Simulation summary

Task: estimate the r2SCAN meta-GGA result for Y₃Ni₇Si₂ in R3̄m.
Answer: Ni–Si nearest-neighbor distance 2.30 angstrom, dNN(Ni–Ni) 2.52 angstrom, Y–Ni nearest-neighbor distance 2.95 angstrom and Y–Si nearest-neighbor distance 2.95 angstrom

Q: What does r2SCAN meta-GGA give for MgInAlF₆ in P312?
A: The Al–F nearest-neighbor distance is 1.82 angstrom, the Mg–F nearest-neighbor distance is 1.99 angstrom and the In–F nearest-neighbor distance is 2.77 angstrom.

Q: What does r²SCAN+rVV10 give for Ca₁₂P₅N₂ in C2/m?
A: The Ca–N nearest-neighbor distance is 2.40 angstrom and the Ca–P nearest-neighbor distance is 2.87 angstrom.

Task: estimate the r²SCAN+rVV10 result for KBaNpS₄ in I4mm.
Answer: Np–S nearest-neighbor distance 2.49 angstrom, Ba–S nearest-neighbor distance 3.10 angstrom and K–S nearest-neighbor distance 3.10 angstrom

Q: What does r2SCAN meta-GGA give for Hf₆MoSb₂ in P6̄2m?
A: The Hf–Mo nearest-neighbor distance is 2.67 angstrom and the Hf–Sb nearest-neighbor distance is 2.97 angstrom.

Q: What does r2SCAN meta-GGA give for Pd₃Al in P4/mbm?
A: The Pd–Al nearest-neighbor distance is 2.51 angstrom.

Task: estimate the r²SCAN+U result for Cu₃CrF₈ in C2.
Answer: Cr–F nearest-neighbor distance 1.89 angstrom and Cu–F nearest-neighbor distance 1.93 angstrom

Task: estimate the r2SCAN meta-GGA result for LaY₂SnN in P4/mmm.
Answer: Y–N nearest-neighbor distance 2.42 angstrom, La–N nearest-neighbor distance 2.53 angstrom and La–Sn nearest-neighbor distance 3.42 angstrom

Q: What does r2SCAN meta-GGA give for Sc4HfRu in P4/mmm?
A: The Sc–Ru nearest-neighbor distance is 2.74 angstrom and the Sc–Hf nearest-neighbor distance is 3.15 angstrom.

Q: What does r2SCAN meta-GGA give for UPtSn in F4̄3m?
A: The Pt–Sn nearest-neighbor distance is 2.89 angstrom and the U–Pt nearest-neighbor distance is 2.89 angstrom.

Q: What does r2SCAN meta-GGA give for Ba₃PdTe₂O₉ in P3̄m1?
A: The Te–O nearest-neighbor distance is 1.95 angstrom, the Pd–O nearest-neighbor distance is 2.23 angstrom and the Ba–O nearest-neighbor distance is 2.95 angstrom.

Task: estimate the r2SCAN meta-GGA result for Ag₃(AsO₄)₂ in P2₁/c.
Answer: As–O nearest-neighbor distance 1.66 angstrom and Ag–O nearest-neighbor distance 2.12 angstrom

Task: estimate the r²SCAN+U result for TlScPuBr₆ in P3̄1c.
Answer: Sc–Br nearest-neighbor distance 2.69 angstrom, Pu–Br nearest-neighbor distance 2.99 angstrom and Tl–Br nearest-neighbor distance 3.32 angstrom

Q: What does r2SCAN meta-GGA give for Ba₂IrAgZn₆ in Fm3̄m?
A: The Ir–Zn nearest-neighbor distance is 2.42 angstrom, the Ag–Zn nearest-neighbor distance is 2.50 angstrom and the Ba–Zn nearest-neighbor distance is 3.48 angstrom.

Q: What does r2SCAN meta-GGA give for Na₃Cr₂NpSe₆ in C2/m?
A: The Cr–Se nearest-neighbor distance is 2.61 angstrom, the Na–Se nearest-neighbor distance is 2.85 angstrom and the Np–Se nearest-neighbor distance is 2.87 angstrom.

Q: What does r²SCAN+rVV10 give for KCuHfTeSe2 in P21/m?
A: The Cu–Se nearest-neighbor distance is 2.45 angstrom, the Cu–Te nearest-neighbor distance is 2.61 angstrom, the Hf–Se nearest-neighbor distance is 2.67 angstrom and the K–Se nearest-neighbor distance is 3.23 angstrom.